Computed values

orthorhombic CaTiO3 (Pnma), interstitial H / derived from HSE06, and from a hydrogen-like model (on r2SCAN's band mass), and from the study of a defect (r2SCAN, against HSE06's band edges) / energy of formation of singly positively charged hydrogen with the Fermi energy at the hydrogen donor level 2.19 eV
Ba2Y2O5 (C2/m, #12), H_i / derived from HSE06, and from the study of a defect (r2SCAN, against HSE06's band edges) / energy of formation of singly positively charged hydrogen with the Fermi energy at the hydrogen donor level 1.33 eV
Ca3Ta2O8 (I41/a), interstitial H / derived from HSE06, and from the study of a defect (r2SCAN, against HSE06's band edges) / energy of formation of singly positively charged hydrogen with the Fermi energy at the hydrogen donor level 1.67 eV